Computed values

Within LAK with a full core hole on r2SCAN geometries, an O atom (neighbours Ga at 1.90 Å (which has 4 O), Ga at 1.94 Å (5 O), Zn at 2.12 Å (5 O), In at 2.17 Å (6 O)) in amorphous InGaZnO4 of low density (5.53 g/cm³) (defect-free, quenched sample 5, 1 eV broadening, energy scale calibrated to ZnO's measured peak) (remark: not checked against measurements; a learned potential made the glass) is found to have an O K-edge absorption cross section at the 1st of 2 peaks of 1.18 Mb and a X-ray absorption cross-section σ at the 2nd of 2 O K-edge peaks of 0.55 Mb.
Within LAK with a full core hole on r2SCAN geometries, an O atom (neighbours Zn at 2.00 Å (which has 3 O), Zn at 2.02 Å (4 O), In at 2.11 Å (4 O), In at 2.31 Å (6 O); 2.66 Å from the defect) at an O vacancy (charge 0; the missing O was bonded to 2 In and 2 Zn; nearest metals In at 1.8 Å, Zn at 1.8 Å, Zn at 2.5 Å, In at 2.7 Å and Zn at 3.1 Å) in amorphous In-Zn-O with In:Zn = 1:2 (1 eV broadening, energies calibrated against the measured ZnO peak) (remark: not checked against measurements; a learned potential made the glass) is found to have an O K-edge absorption cross section at the 1st of 3 peaks of 1.03 Mb, a X-ray absorption cross-section σ at the 2nd of 3 O K-edge peaks of 0.51 Mb and a maximum cross-section of the 3rd of 3 peaks in the O K-edge absorption spectrum of 0.43 Mb.
Within r2SCAN with a full core hole, an O atom (neighbours Zn at 1.95 Å (which has 4 O), Zn at 1.96 Å (4 O), Zn at 2.00 Å (4 O), Ga at 2.11 Å (5 O)) in amorphous Ga-Zn-O with Ga:Zn = 1:5 (undefected host, quenched structure no. 3, broadening width 1 eV, energies corrected to reproduce the experimental peak in ZnO) (remark: not checked against measurements; a learned potential made the glass) is found to have an O K-edge absorption cross section at the 1st of 2 peaks of 1.22 Mb and a X-ray absorption cross-section σ at the 2nd of 2 O K-edge peaks of 0.51 Mb.
An O atom (neighbours Ga at 1.83 Å (which has 4 O), Ga at 1.87 Å (5 O), Ga at 1.97 Å (6 O)) in amorphous In-Ga-Zn oxide (In:Ga:Zn = 1:4:1) (defect-free, quenched sample 2, 1 eV broadening, energy scale calibrated to ZnO's measured peak) was studied in r2SCAN with half a core hole (remark: not checked against measurements; a learned potential made the glass), where its O K-edge absorption cross section at the 1st of 3 peaks equals 1.09 Mb, its X-ray absorption cross-section σ at the 2nd of 3 O K-edge peaks equals 0.99 Mb and its maximum cross-section of the 3rd of 3 peaks in the O K-edge absorption spectrum equals 0.47 Mb.
An O atom (neighbours Ga at 1.84 Å (which has 4 O), Ga at 1.89 Å (4 O), Ga at 1.95 Å (5 O); 2.71 Å from the defect) at an O vacancy (charge 0; the missing O was bonded to 3 Ga; nearest metals Ga at 1.5 Å, Ga at 1.8 Å, Ga at 2.4 Å, Ga at 2.9 Å and In at 3.6 Å) in amorphous In-Ga oxide (In:Ga = 1:5) (1 eV broadening, energy scale calibrated to ZnO's measured peak) was studied in LAK with a full core hole on r2SCAN geometries (remark: not checked against measurements; a learned potential made the glass), where its O K-edge peak absorption cross section (single peak) equals 1.58 Mb.
Within LAK with a full core hole on r2SCAN geometries, an O atom (of a hydroxyl; neighbours Ga at 1.98 Å (which has 5 O), In at 2.03 Å (4 O); H at 0.990 Å; 0.99 Å from the defect) at interstitial H (charge +1; as a hydroxyl; nearest metals In at 2.4 Å, Ga at 2.4 Å, Ga at 2.5 Å, In at 2.6 Å and In at 3.8 Å) in amorphous In-Ga oxide (In:Ga = 1:1) (1 eV broadening, energy scale calibrated to ZnO's measured peak) (remark: not checked against measurements; a learned potential made the glass) is found to have an O K-edge absorption cross section at the 1st of 3 peaks of 1.12 Mb, a X-ray absorption cross-section σ at the 2nd of 3 O K-edge peaks of 0.59 Mb and a maximum cross-section of the 3rd of 3 peaks in the O K-edge absorption spectrum of 0.73 Mb.
An O atom (of a hydroxyl; neighbours Zn at 2.01 Å (which has 4 O), Zn at 2.01 Å (5 O), Zn at 2.04 Å (4 O); H at 0.971 Å; 0.97 Å from the defect) at interstitial H (charge +1; as a hydroxyl; nearest metals Zn at 2.2 Å, Zn at 2.3 Å, Zn at 2.5 Å, Zn at 2.7 Å and Zn at 2.7 Å) in amorphous In-Zn-O with In:Zn = 1:3 (1 eV broadening, energies calibrated against the measured ZnO peak) was studied in r2SCAN with half a core hole (remark: not checked against measurements; a learned potential made the glass), where its O K-edge absorption cross section at the 1st of 4 peaks equals 0.96 Mb, its X-ray absorption cross-section σ at the 2nd of 4 O K-edge peaks equals 1.11 Mb, its maximum cross-section of the 3rd of 4 peaks in the O K-edge absorption spectrum equals 1.14 Mb and its O K-edge XAS peak cross-section (peak 4 of 4) equals 0.63 Mb.
An O atom (neighbours Zn at 1.90 Å (which has 4 O), Ga at 2.06 Å (5 O), In at 2.15 Å (6 O), In at 2.33 Å (6 O)) in a-InGaZnO (In:Ga:Zn = 2:3:1) (no defects, quench no. 6, restructured to lower energy, spectral broadening 1 eV, energy calibration based on the experimental peak position of ZnO) was studied in LAK with a full core hole on r2SCAN geometries (remark: not checked against measurements; a learned potential made the glass), where its O K-edge absorption cross section at the 1st of 3 peaks equals 1.18 Mb, its X-ray absorption cross-section σ at the 2nd of 3 O K-edge peaks equals 0.74 Mb and its maximum cross-section of the 3rd of 3 peaks in the O K-edge absorption spectrum equals 0.37 Mb.
Within r2SCAN with a full core hole, an O atom (neighbours Ga at 1.83 Å (which has 4 O), In at 2.08 Å (5 O), In at 2.20 Å (6 O)) in amorphous In-Ga oxide (In:Ga = 1:2) (defect-free, quenched sample 3, 1 eV broadening, energy scale calibrated to ZnO's measured peak) (remark: not checked against measurements; a learned potential made the glass) is found to have an O K-edge absorption cross section at the 1st of 2 peaks of 0.88 Mb and a X-ray absorption cross-section σ at the 2nd of 2 O K-edge peaks of 1.16 Mb.
Within r2SCAN with a full core hole, an O atom (neighbours Ga at 1.81 Å (which has 4 O), Ga at 1.84 Å (4 O), Zn at 2.11 Å (4 O); 3.52 Å from the defect) at an O vacancy (charge +2; the missing O was bonded to 2 Ga and 1 Zn; nearest metals Zn at 2.5 Å, Ga at 2.9 Å, Ga at 2.9 Å, Zn at 2.9 Å and Ga at 3.1 Å) in amorphous Ga-Zn-O with Ga:Zn = 1:1 (1 eV broadening, energies calibrated against the measured ZnO peak) (remark: not checked against measurements; a learned potential made the glass; includes a lasting rearrangement of the glass) is found to have an O K-edge absorption cross section at the 1st of 3 peaks of 1.11 Mb, a X-ray absorption cross-section σ at the 2nd of 3 O K-edge peaks of 0.78 Mb and a maximum cross-section of the 3rd of 3 peaks in the O K-edge absorption spectrum of 0.50 Mb.
An O atom (neighbours Ga at 1.83 Å (which has 4 O), Ga at 1.83 Å (4 O), Zn at 2.00 Å (5 O)) in amorphous Ga-Zn-O with Ga:Zn = 1:2 (undefected host, quenched structure no. 4, broadening width 1 eV, energies corrected to reproduce the experimental peak in ZnO) was studied in r2SCAN with a full core hole (remark: not checked against measurements; a learned potential made the glass), where its O K-edge absorption cross section at the 1st of 2 peaks equals 1.21 Mb and its X-ray absorption cross-section σ at the 2nd of 2 O K-edge peaks equals 0.51 Mb.
Within LAK with a full core hole on r2SCAN geometries, an O atom (neighbours In at 2.05 Å (which has 5 O), In at 2.14 Å (6 O), In at 2.20 Å (6 O)) in amorphous In-Zn-O with In:Zn = 5:1 (undefected host, quenched structure no. 5, broadening width 1 eV, energies corrected to reproduce the experimental peak in ZnO) (remark: not checked against measurements; a learned potential made the glass) is found to have an O K-edge absorption cross section at the 1st of 3 peaks of 0.86 Mb, a X-ray absorption cross-section σ at the 2nd of 3 O K-edge peaks of 0.73 Mb and a maximum cross-section of the 3rd of 3 peaks in the O K-edge absorption spectrum of 0.57 Mb.
Within r2SCAN with a full core hole, an O atom (neighbours Ga at 1.82 Å (which has 4 O), Ga at 1.94 Å (5 O), Zn at 2.26 Å (6 O)) in amorphous Ga-Zn oxide (Ga:Zn = 5:1) (defect-free, quenched sample 5, 1 eV broadening, energy scale calibrated to ZnO's measured peak) (remark: not checked against measurements; a learned potential made the glass) is found to have an O K-edge absorption cross section at the 1st of 3 peaks of 1.22 Mb, a X-ray absorption cross-section σ at the 2nd of 3 O K-edge peaks of 0.76 Mb and a maximum cross-section of the 3rd of 3 peaks in the O K-edge absorption spectrum of 0.76 Mb.
Within r2SCAN with half a core hole, an O atom (neighbours Ga at 1.85 Å (which has 4 O), Zn at 2.01 Å (3 O), Zn at 2.07 Å (5 O), Ga at 2.13 Å (5 O); 2.76 Å from the defect) at an O vacancy (charge 0; the missing O was bonded to 1 Ga and 3 Zn; nearest metals Zn at 1.7 Å, Zn at 1.7 Å, Zn at 1.9 Å, Ga at 2.1 Å and Ga at 3.3 Å) in a-InGaZnO (In:Ga:Zn = 1:3:6) (1 eV broadening, energies calibrated against the measured ZnO peak) (remark: not checked against measurements; a learned potential made the glass) is found to have an O K-edge absorption cross section at the 1st of 3 peaks of 0.96 Mb, a X-ray absorption cross-section σ at the 2nd of 3 O K-edge peaks of 1.25 Mb and a maximum cross-section of the 3rd of 3 peaks in the O K-edge absorption spectrum of 0.42 Mb.
Within r2SCAN with a full core hole, an O atom (neighbours In at 2.18 Å (which has 5 O), In at 2.26 Å (5 O), In at 2.31 Å (6 O), In at 2.35 Å (5 O); 2.15 Å from the defect) at an O vacancy (charge +2; the missing O was bonded to 2 In and 1 Zn; nearest metals Zn at 1.9 Å, In at 1.9 Å, In at 2.3 Å, In at 3.1 Å and In at 3.2 Å) in a-InGaZnO (In:Ga:Zn = 4:1:1) (1 eV broadening, energies calibrated against the measured ZnO peak) (remark: not checked against measurements; a learned potential made the glass) is found to have an O K-edge absorption cross section at the 1st of 2 peaks of 1.17 Mb and a X-ray absorption cross-section σ at the 2nd of 2 O K-edge peaks of 0.79 Mb.
An O atom (neighbours Zn at 1.91 Å (which has 4 O), In at 2.00 Å (4 O), In at 2.02 Å (5 O)) in a-InGaZnO (In:Ga:Zn = 5:1:3) (undefected host, quenched structure no. 5, broadening width 1 eV, energies corrected to reproduce the experimental peak in ZnO) was studied in LAK with a full core hole on r2SCAN geometries (remark: not checked against measurements; a learned potential made the glass), where its O K-edge absorption cross section at the 1st of 4 peaks equals 0.65 Mb, its X-ray absorption cross-section σ at the 2nd of 4 O K-edge peaks equals 0.86 Mb, its maximum cross-section of the 3rd of 4 peaks in the O K-edge absorption spectrum equals 0.99 Mb and its O K-edge XAS peak cross-section (peak 4 of 4) equals 0.40 Mb.
Within LAK with a full core hole on r2SCAN geometries, an O atom (neighbours Ga at 1.86 Å (which has 4 O), Ga at 1.87 Å (4 O), In at 2.17 Å (6 O)) in a-InGaZnO (In:Ga:Zn = 2:2:1) (undefected host, quenched structure no. 8, broadening width 1 eV, energies corrected to reproduce the experimental peak in ZnO) (remark: not checked against measurements; a learned potential made the glass) is found to have an O K-edge absorption cross section at the 1st of 2 peaks of 1.13 Mb and a X-ray absorption cross-section σ at the 2nd of 2 O K-edge peaks of 0.88 Mb.
Within r2SCAN with half a core hole, an O atom (neighbours In at 2.06 Å (which has 5 O), In at 2.14 Å (5 O), In at 2.14 Å (5 O)) in amorphous In-Ga oxide (In:Ga = 3:1) (defect-free, quenched sample 8, 1 eV broadening, energy scale calibrated to ZnO's measured peak) (remark: not checked against measurements; a learned potential made the glass) is found to have an O K-edge absorption cross section at the 1st of 5 peaks of 0.98 Mb, a X-ray absorption cross-section σ at the 2nd of 5 O K-edge peaks of 0.73 Mb, a maximum cross-section of the 3rd of 5 peaks in the O K-edge absorption spectrum of 0.89 Mb, an O K-edge XAS peak cross-section (peak 4 of 5) of 0.45 Mb and an O K-edge XAS peak cross-section (peak 5 of 5) of 0.43 Mb.
An O atom (neighbours In at 2.21 Å (which has 5 O), In at 2.29 Å (5 O), In at 2.31 Å (5 O), In at 2.39 Å (5 O); 1.84 Å from the defect) at an O vacancy (charge +2; the missing O was bonded to 4 In and 1 Zn; nearest metals In at 2.3 Å, In at 2.3 Å, Zn at 2.4 Å, In at 2.4 Å and In at 2.5 Å) in amorphous In-Zn-O with In:Zn = 2:1 (1 eV broadening, energies calibrated against the measured ZnO peak) was studied in LAK with a full core hole on r2SCAN geometries (remark: not checked against measurements; a learned potential made the glass), where its O K-edge absorption cross section at the 1st of 3 peaks equals 1.07 Mb, its X-ray absorption cross-section σ at the 2nd of 3 O K-edge peaks equals 0.73 Mb and its maximum cross-section of the 3rd of 3 peaks in the O K-edge absorption spectrum equals 0.37 Mb.
An O atom (neighbours Ga at 1.90 Å (which has 4 O), Zn at 2.07 Å (4 O), Zn at 2.19 Å (4 O), In at 2.28 Å (5 O)) in amorphous In-Ga-Zn oxide (In:Ga:Zn = 5:1:6) (defect-free, quenched sample 5, 1 eV broadening, energy scale calibrated to ZnO's measured peak) was studied in r2SCAN with a full core hole (remark: not checked against measurements; a learned potential made the glass), where its O K-edge absorption cross section at the 1st of 3 peaks equals 0.91 Mb, its X-ray absorption cross-section σ at the 2nd of 3 O K-edge peaks equals 1.00 Mb and its maximum cross-section of the 3rd of 3 peaks in the O K-edge absorption spectrum equals 0.40 Mb.
An O atom (neighbours Ga at 1.79 Å (which has 4 O), Ga at 1.86 Å (4 O), Ga at 2.02 Å (5 O)) in a-InGaZnO (In:Ga:Zn = 1:3:2) (undefected host, quenched structure no. 6, broadening width 1 eV, energies corrected to reproduce the experimental peak in ZnO) was studied in r2SCAN with half a core hole (remark: not checked against measurements; a learned potential made the glass), where its O K-edge absorption cross section at the 1st of 2 peaks equals 1.35 Mb and its X-ray absorption cross-section σ at the 2nd of 2 O K-edge peaks equals 0.88 Mb.
An O atom (neighbours Ga at 1.93 Å (which has 4 O), Zn at 1.97 Å (4 O), Ga at 2.00 Å (4 O), In at 2.21 Å (5 O); 2.47 Å from the defect) at an O vacancy (charge +2; the missing O was bonded to 2 In, 1 Ga and 1 Zn; nearest metals Ga at 2.0 Å, In at 2.1 Å, Zn at 2.2 Å, In at 2.2 Å and In at 3.4 Å) in a-InGaZnO (In:Ga:Zn = 3:2:1) (1 eV broadening, energies calibrated against the measured ZnO peak) was studied in r2SCAN with a full core hole (remark: not checked against measurements; a learned potential made the glass), where its O K-edge peak absorption cross section (single peak) equals 1.50 Mb.
An O atom (neighbours Ga at 1.87 Å (which has 4 O), Ga at 1.92 Å (5 O), In at 2.10 Å (6 O); 2.48 Å from the defect) at an O vacancy (charge +2; the missing O was bonded to 1 In and 2 Ga; nearest metals Ga at 2.1 Å, In at 2.2 Å, Ga at 2.6 Å, Ga at 2.8 Å and In at 3.6 Å) in amorphous In-Ga-O with In:Ga = 2:1 (1 eV broadening, energies calibrated against the measured ZnO peak) was studied in r2SCAN with half a core hole (remark: not checked against measurements; a learned potential made the glass; includes a lasting rearrangement of the glass), where its O K-edge absorption cross section at the 1st of 4 peaks equals 1.39 Mb, its X-ray absorption cross-section σ at the 2nd of 4 O K-edge peaks equals 0.74 Mb, its maximum cross-section of the 3rd of 4 peaks in the O K-edge absorption spectrum equals 0.76 Mb and its O K-edge XAS peak cross-section (peak 4 of 4) equals 0.47 Mb.
Within LAK with a full core hole on r2SCAN geometries, an O atom (neighbours In at 2.07 Å (which has 6 O), In at 2.16 Å (6 O), In at 2.19 Å (6 O), In at 2.28 Å (7 O)) in amorphous In2O3 (a-In2O3) (undefected host, quenched structure no. 6, broadening width 1 eV, energies corrected to reproduce the experimental peak in ZnO) (remark: not checked against measurements; a learned potential made the glass) is found to have an O K-edge absorption cross section at the 1st of 2 peaks of 1.37 Mb and a X-ray absorption cross-section σ at the 2nd of 2 O K-edge peaks of 0.89 Mb.